formula & case & functional & remark & result \\
\hline
gas-phase reaction Al(OiPr)3 + H2S → Al(OiPr)2(SH) + iPrOH & - & transition-state theory on CCSD(T)//PBE0-D3(BJ) & not checked against measurements; the saddle lies below the separated products; the reactants first form a complex; the barrier from the reactants' complex may be much higher & base-10 logarithm of the per-molecule reaction rate in s⁻¹ at 200 °C and p(co-reactant) = 100 Pa 4.0; base-10 logarithm of the per-molecule reaction rate in s⁻¹ at 300 °C and p(co-reactant) = 100 Pa 3.8; base-10 logarithm of the per-molecule reaction rate in s⁻¹ at 400 °C and p(co-reactant) = 100 Pa 3.6 \\
gas-phase reaction B(OtBu)3 + H2S → B(OtBu)2(SH) + tBuOH & - & transition-state theory on ωB97M-V//PBE0-D3(BJ) & not checked against measurements; the barrier from the reactants' complex may be much higher & base-10 logarithm of the per-molecule reaction rate in s⁻¹ at 200 °C and p(co-reactant) = 100 Pa -11.1; base-10 logarithm of the per-molecule reaction rate in s⁻¹ at 300 °C and p(co-reactant) = 100 Pa -8.8; base-10 logarithm of the per-molecule reaction rate in s⁻¹ at 400 °C and p(co-reactant) = 100 Pa -7.1 \\
the gas-phase reaction SiMe3(NC4H8) + NH3 → SiMe2(NH2)(NC4H8) + CH4 & NC4H8: pyrrolidino & transition-state theory on ωB97M-V//PBE0-D3(BJ) & not checked against measurements; the barrier from the reactants' complex may be much higher & base-10 logarithm of the per-molecule reaction rate in s⁻¹ at 200 °C and p(co-reactant) = 100 Pa -21.1; base-10 logarithm of the per-molecule reaction rate in s⁻¹ at 300 °C and p(co-reactant) = 100 Pa -17.0; base-10 logarithm of the per-molecule reaction rate in s⁻¹ at 400 °C and p(co-reactant) = 100 Pa -14.2 \\
the gas-phase reaction Ti(OtBu)4 + H2 → TiH(OtBu)3 + tBuOH & - & transition-state theory on ωB97M-V//PBE0-D3(BJ) & not checked against measurements & base-10 logarithm of the per-molecule reaction rate in s⁻¹ at 200 °C and p(co-reactant) = 100 Pa -13.4; base-10 logarithm of the per-molecule reaction rate in s⁻¹ at 300 °C and p(co-reactant) = 100 Pa -10.5; base-10 logarithm of the per-molecule reaction rate in s⁻¹ at 400 °C and p(co-reactant) = 100 Pa -8.4 \\
gas-phase reaction Al(NEtMe)3 + NH3 → Al(NH2)(NEtMe)2 + HNEtMe & - & transition-state theory on ωB97M-V//PBE0-D3(BJ) & not checked against measurements; the saddle lies below the separated products; the reactants first form a complex; the barrier from the reactants' complex may be much higher & base-10 logarithm of the per-molecule reaction rate in s⁻¹ at 200 °C and p(co-reactant) = 100 Pa 5.0; base-10 logarithm of the per-molecule reaction rate in s⁻¹ at 300 °C and p(co-reactant) = 100 Pa 4.5; base-10 logarithm of the per-molecule reaction rate in s⁻¹ at 400 °C and p(co-reactant) = 100 Pa 4.1 \\
the gas-phase reaction Se(OMe)2 + NH3 → Se(NH2)(OMe) + MeOH & - & transition-state theory on r²SCAN-D4//PBE0-D3(BJ) & not checked against measurements; the barrier from the reactants' complex may be much higher & base-10 logarithm of the per-molecule reaction rate in s⁻¹ at 200 °C and p(co-reactant) = 100 Pa -10.2; base-10 logarithm of the per-molecule reaction rate in s⁻¹ at 300 °C and p(co-reactant) = 100 Pa -8.0; base-10 logarithm of the per-molecule reaction rate in s⁻¹ at 400 °C and p(co-reactant) = 100 Pa -6.4 \\
the gas-phase reaction VCl4 + NH3 → VCl3(NH2) + HCl & - & transition-state theory on CCSD(T)//PBE0-D3(BJ) & not checked against measurements; the barrier from the reactants' complex may be much higher & base-10 logarithm of the per-molecule reaction rate in s⁻¹ at 200 °C and p(co-reactant) = 100 Pa -5.0; base-10 logarithm of the per-molecule reaction rate in s⁻¹ at 300 °C and p(co-reactant) = 100 Pa -3.6; base-10 logarithm of the per-molecule reaction rate in s⁻¹ at 400 °C and p(co-reactant) = 100 Pa -2.6 \\
gas-phase reaction Ir(C5Me5)(chd) + NH3 → Ir(NH2)(chd) + C5Me5H & chd: 1,3-cyclohexadiene & transition-state theory on PBE0-D3(BJ) & not checked against measurements; the saddle lies below the separated products; the barrier from the reactants' complex may be much higher & base-10 logarithm of the per-molecule reaction rate in s⁻¹ at 200 °C and p(co-reactant) = 100 Pa -16.9; base-10 logarithm of the per-molecule reaction rate in s⁻¹ at 300 °C and p(co-reactant) = 100 Pa -13.7; base-10 logarithm of the per-molecule reaction rate in s⁻¹ at 400 °C and p(co-reactant) = 100 Pa -11.3 \\
gas-phase reaction SiBr4 + NH3 → SiBr3(NH2) + HBr & - & transition-state theory on r²SCAN-D4//PBE0-D3(BJ) & not checked against measurements; the barrier from the reactants' complex may be much higher & base-10 logarithm of the per-molecule reaction rate in s⁻¹ at 200 °C and p(co-reactant) = 100 Pa -3.2; base-10 logarithm of the per-molecule reaction rate in s⁻¹ at 300 °C and p(co-reactant) = 100 Pa -2.1; base-10 logarithm of the per-molecule reaction rate in s⁻¹ at 400 °C and p(co-reactant) = 100 Pa -1.4 \\
the gas-phase reaction Si(nPr)(OMe)3 + NH3 → Si(NH2)(OMe)3 + C3H8 & - & transition-state theory on CCSD(T)//PBE0-D3(BJ) & not checked against measurements; the barrier from the reactants' complex may be much higher & base-10 logarithm of the per-molecule reaction rate in s⁻¹ at 200 °C and p(co-reactant) = 100 Pa -23.1; base-10 logarithm of the per-molecule reaction rate in s⁻¹ at 300 °C and p(co-reactant) = 100 Pa -18.8; base-10 logarithm of the per-molecule reaction rate in s⁻¹ at 400 °C and p(co-reactant) = 100 Pa -15.7 \\
the gas-phase reaction SiMe3(NMe2) + HF → SiMe3F + HNMe2 & - & transition-state theory on PBE0-D3(BJ) & not checked against measurements; the barrier from the reactants' complex may be much higher & base-10 logarithm of the per-molecule reaction rate in s⁻¹ at 200 °C and p(co-reactant) = 100 Pa 0.8; base-10 logarithm of the per-molecule reaction rate in s⁻¹ at 300 °C and p(co-reactant) = 100 Pa 1.0; base-10 logarithm of the per-molecule reaction rate in s⁻¹ at 400 °C and p(co-reactant) = 100 Pa 1.2 \\
gas-phase reaction SbH3 + NH3 → SbH2(NH2) + H2 & - & transition-state theory on ωB97M(2)//PBE0-D3(BJ) & not checked against measurements; the barrier from the reactants' complex may be much higher & base-10 logarithm of the per-molecule reaction rate in s⁻¹ at 200 °C and p(co-reactant) = 100 Pa -17.9; base-10 logarithm of the per-molecule reaction rate in s⁻¹ at 300 °C and p(co-reactant) = 100 Pa -14.1; base-10 logarithm of the per-molecule reaction rate in s⁻¹ at 400 °C and p(co-reactant) = 100 Pa -11.5 \\
gas-phase reaction La(NEtMe)3 + NH3 → La(NH2)(NEtMe)2 + HNEtMe & - & transition-state theory on ωB97M(2)//PBE0-D3(BJ) & not checked against measurements; the saddle lies below the separated products; the reactants first form a complex; the barrier from the reactants' complex may be much higher & base-10 logarithm of the per-molecule reaction rate in s⁻¹ at 200 °C and p(co-reactant) = 100 Pa 6.3; base-10 logarithm of the per-molecule reaction rate in s⁻¹ at 300 °C and p(co-reactant) = 100 Pa 5.7; base-10 logarithm of the per-molecule reaction rate in s⁻¹ at 400 °C and p(co-reactant) = 100 Pa 5.2 \\
the gas-phase reaction Rh(thd)(CO)2 + H2 → RhH(CO)2 + Hthd & thd: 2,2,6,6-tetramethyl-3,5-heptanedionato & transition-state theory on r²SCAN-D4//ωB97M-V & not checked against measurements; the saddle lies below the separated products; oxidative addition wasn't searched & base-10 logarithm of the per-molecule reaction rate in s⁻¹ at 200 °C and p(co-reactant) = 100 Pa -8.4; base-10 logarithm of the per-molecule reaction rate in s⁻¹ at 300 °C and p(co-reactant) = 100 Pa -6.1; base-10 logarithm of the per-molecule reaction rate in s⁻¹ at 400 °C and p(co-reactant) = 100 Pa -4.5 \\
the gas-phase reaction SeI2 + H2O → SeI(OH) + HI & - & transition-state theory on r²SCAN-D4//PBE0-D3(BJ) & not checked against measurements; the barrier from the reactants' complex may be much higher & base-10 logarithm of the per-molecule reaction rate in s⁻¹ at 200 °C and p(co-reactant) = 100 Pa -9.1; base-10 logarithm of the per-molecule reaction rate in s⁻¹ at 300 °C and p(co-reactant) = 100 Pa -7.1; base-10 logarithm of the per-molecule reaction rate in s⁻¹ at 400 °C and p(co-reactant) = 100 Pa -5.6 \\
gas-phase reaction Ga(OMe)3 + H2O → Ga(OH)(OMe)2 + MeOH & - & transition-state theory on CCSD(T)//PBE0-D3(BJ) & not checked against measurements; the saddle lies below the separated products; the reactants first form a complex; the barrier from the reactants' complex may be much higher & base-10 logarithm of the per-molecule reaction rate in s⁻¹ at 200 °C and p(co-reactant) = 100 Pa 5.7; base-10 logarithm of the per-molecule reaction rate in s⁻¹ at 300 °C and p(co-reactant) = 100 Pa 5.1; base-10 logarithm of the per-molecule reaction rate in s⁻¹ at 400 °C and p(co-reactant) = 100 Pa 4.8 \\
the gas-phase reaction SiH3(NEt2) + NH3 → SiH3(NH2) + HNEt2 & - & transition-state theory on r²SCAN-D4//PBE0-D3(BJ) & not checked against measurements; the barrier from the reactants' complex may be much higher & base-10 logarithm of the per-molecule reaction rate in s⁻¹ at 200 °C and p(co-reactant) = 100 Pa -9.1; base-10 logarithm of the per-molecule reaction rate in s⁻¹ at 300 °C and p(co-reactant) = 100 Pa -7.2; base-10 logarithm of the per-molecule reaction rate in s⁻¹ at 400 °C and p(co-reactant) = 100 Pa -5.9 \\
gas-phase reaction P(OiPr)3 + NH3 → P(NH2)(OiPr)2 + iPrOH & - & transition-state theory on ωB97M(2)//PBE0-D3(BJ) & not checked against measurements; the barrier from the reactants' complex may be much higher & base-10 logarithm of the per-molecule reaction rate in s⁻¹ at 200 °C and p(co-reactant) = 100 Pa -22.3; base-10 logarithm of the per-molecule reaction rate in s⁻¹ at 300 °C and p(co-reactant) = 100 Pa -18.1; base-10 logarithm of the per-molecule reaction rate in s⁻¹ at 400 °C and p(co-reactant) = 100 Pa -15.1 \\
gas-phase reaction In(NMe2)3 + H2S → In(NMe2)2(SH) + HNMe2 & - & transition-state theory on CCSD(T)//ωB97M-V & not checked against measurements; the reactants first form a complex; the barrier from the reactants' complex may be much higher & base-10 logarithm of the per-molecule reaction rate in s⁻¹ at 200 °C and p(co-reactant) = 100 Pa 4.9; base-10 logarithm of the per-molecule reaction rate in s⁻¹ at 300 °C and p(co-reactant) = 100 Pa 4.4; base-10 logarithm of the per-molecule reaction rate in s⁻¹ at 400 °C and p(co-reactant) = 100 Pa 4.1 \\
gas-phase reaction Si(NCO)4 + HF → SiF(NCO)3 + HNCO & - & transition-state theory on ωB97M(2)//PBE0-D3(BJ) & not checked against measurements; the barrier from the reactants' complex may be much higher & base-10 logarithm of the per-molecule reaction rate in s⁻¹ at 200 °C and p(co-reactant) = 100 Pa -8.5; base-10 logarithm of the per-molecule reaction rate in s⁻¹ at 300 °C and p(co-reactant) = 100 Pa -6.6; base-10 logarithm of the per-molecule reaction rate in s⁻¹ at 400 °C and p(co-reactant) = 100 Pa -5.3 \\
gas-phase reaction MoCl4 + NH3 → MoCl3(NH2) + HCl & - & transition-state theory on ωB97M-V//PBE0-D3(BJ) & not checked against measurements; the barrier from the reactants' complex may be much higher & base-10 logarithm of the per-molecule reaction rate in s⁻¹ at 200 °C and p(co-reactant) = 100 Pa -2.5; base-10 logarithm of the per-molecule reaction rate in s⁻¹ at 300 °C and p(co-reactant) = 100 Pa -1.4; base-10 logarithm of the per-molecule reaction rate in s⁻¹ at 400 °C and p(co-reactant) = 100 Pa -0.6 \\
gas-phase reaction Ge(iPr-amd)2 + H2O → Ge(OH)(iPr-amd) + HiPr-amd & iPr-amd: N,N'-diisopropylacetamidinato & transition-state theory on ωB97M(2)//PBE0-D3(BJ) & not checked against measurements; the reactants first form a complex; the barrier from the reactants' complex may be much higher & base-10 logarithm of the per-molecule reaction rate in s⁻¹ at 200 °C and p(co-reactant) = 100 Pa 1.7; base-10 logarithm of the per-molecule reaction rate in s⁻¹ at 300 °C and p(co-reactant) = 100 Pa 1.8; base-10 logarithm of the per-molecule reaction rate in s⁻¹ at 400 °C and p(co-reactant) = 100 Pa 1.8 \\
gas-phase reaction GaMe3 + H2O → GaMe2(OH) + CH4 & - & transition-state theory on ωB97M(2)//PBE0-D3(BJ) & not checked against measurements; the barrier from the reactants' complex may be much higher & base-10 logarithm of the per-molecule reaction rate in s⁻¹ at 200 °C and p(co-reactant) = 100 Pa -2.9; base-10 logarithm of the per-molecule reaction rate in s⁻¹ at 300 °C and p(co-reactant) = 100 Pa -1.9; base-10 logarithm of the per-molecule reaction rate in s⁻¹ at 400 °C and p(co-reactant) = 100 Pa -1.2 \\
the gas-phase reaction SiMe3(NC4H8) + HF → SiMe3F + pyrrolidine & NC4H8: pyrrolidino & transition-state theory on ωB97M-V//PBE0-D3(BJ) & not checked against measurements; the barrier from the reactants' complex may be much higher & base-10 logarithm of the per-molecule reaction rate in s⁻¹ at 200 °C and p(co-reactant) = 100 Pa 1.2; base-10 logarithm of the per-molecule reaction rate in s⁻¹ at 300 °C and p(co-reactant) = 100 Pa 1.3; base-10 logarithm of the per-molecule reaction rate in s⁻¹ at 400 °C and p(co-reactant) = 100 Pa 1.4 \\
the gas-phase reaction WOF4 + NH3 → WOF3(NH2) + HF & - & transition-state theory on CCSD(T)//PBE0-D3(BJ) & not checked against measurements; the barrier from the reactants' complex may be much higher & base-10 logarithm of the per-molecule reaction rate in s⁻¹ at 200 °C and p(co-reactant) = 100 Pa -5.4; base-10 logarithm of the per-molecule reaction rate in s⁻¹ at 300 °C and p(co-reactant) = 100 Pa -4.0; base-10 logarithm of the per-molecule reaction rate in s⁻¹ at 400 °C and p(co-reactant) = 100 Pa -2.9 \\
gas-phase reaction WH6 + H2O → WH5(OH) + H2 & - & transition-state theory on r²SCAN-D4//PBE0-D3(BJ) & not checked against measurements; the reactants first form a complex; the barrier from the reactants' complex may be much higher; at the collision or kT/h limit & base-10 logarithm of the per-molecule reaction rate in s⁻¹ at 200 °C and p(co-reactant) = 100 Pa 7.0 \\
gas-phase reaction PdCp(allyl) + H2 → PdCpH + propene & - & transition-state theory on ωB97M(2)//PBE0-D3(BJ) & not checked against measurements; oxidative addition wasn't searched & base-10 logarithm of the per-molecule reaction rate in s⁻¹ at 200 °C and p(co-reactant) = 100 Pa -11.8; base-10 logarithm of the per-molecule reaction rate in s⁻¹ at 300 °C and p(co-reactant) = 100 Pa -8.9; base-10 logarithm of the per-molecule reaction rate in s⁻¹ at 400 °C and p(co-reactant) = 100 Pa -6.9 \\
gas-phase reaction Hf(OEt)4 + NH3 → Hf(NH2)(OEt)3 + EtOH & - & transition-state theory on PBE0-D3(BJ) & not checked against measurements; the saddle lies below the separated products; the barrier from the reactants' complex may be much higher & base-10 logarithm of the per-molecule reaction rate in s⁻¹ at 200 °C and p(co-reactant) = 100 Pa -3.4; base-10 logarithm of the per-molecule reaction rate in s⁻¹ at 300 °C and p(co-reactant) = 100 Pa -2.6; base-10 logarithm of the per-molecule reaction rate in s⁻¹ at 400 °C and p(co-reactant) = 100 Pa -2.0 \\
gas-phase reaction SiH3(NSi2H6) + NH3 → SiH3(NH2) + disilazane & NSi2H6: disilylamido & transition-state theory on CCSD(T)//PBE0-D3(BJ) & not checked against measurements; the barrier from the reactants' complex may be much higher & base-10 logarithm of the per-molecule reaction rate in s⁻¹ at 200 °C and p(co-reactant) = 100 Pa -11.7; base-10 logarithm of the per-molecule reaction rate in s⁻¹ at 300 °C and p(co-reactant) = 100 Pa -9.2; base-10 logarithm of the per-molecule reaction rate in s⁻¹ at 400 °C and p(co-reactant) = 100 Pa -7.5 \\
gas-phase reaction Sb(OMe)3 + H2O → Sb(OH)(OMe)2 + MeOH & - & transition-state theory on r²SCAN-D4//PBE0-D3(BJ) & not checked against measurements; the barrier from the reactants' complex may be much higher & base-10 logarithm of the per-molecule reaction rate in s⁻¹ at 200 °C and p(co-reactant) = 100 Pa -0.8; base-10 logarithm of the per-molecule reaction rate in s⁻¹ at 300 °C and p(co-reactant) = 100 Pa -0.3; base-10 logarithm of the per-molecule reaction rate in s⁻¹ at 400 °C and p(co-reactant) = 100 Pa 0.0 \\
gas-phase reaction Te(tBu)2 + H2O → Te(tBu)(OH) + isobutane & - & transition-state theory on CCSD(T)//PBE0-D3(BJ) & not checked against measurements; the barrier from the reactants' complex may be much higher & base-10 logarithm of the per-molecule reaction rate in s⁻¹ at 200 °C and p(co-reactant) = 100 Pa -24.1; base-10 logarithm of the per-molecule reaction rate in s⁻¹ at 300 °C and p(co-reactant) = 100 Pa -19.4; base-10 logarithm of the per-molecule reaction rate in s⁻¹ at 400 °C and p(co-reactant) = 100 Pa -16.1 \\
gas-phase reaction TiCp(NMe2)3 + HF → TiCpF(NMe2)2 + HNMe2 & - & transition-state theory on CCSD(T)//PBE0-D3(BJ) & not checked against measurements; the reactants first form a complex; the barrier from the reactants' complex may be much higher & base-10 logarithm of the per-molecule reaction rate in s⁻¹ at 200 °C and p(co-reactant) = 100 Pa 4.3; base-10 logarithm of the per-molecule reaction rate in s⁻¹ at 300 °C and p(co-reactant) = 100 Pa 3.8; base-10 logarithm of the per-molecule reaction rate in s⁻¹ at 400 °C and p(co-reactant) = 100 Pa 3.5 \\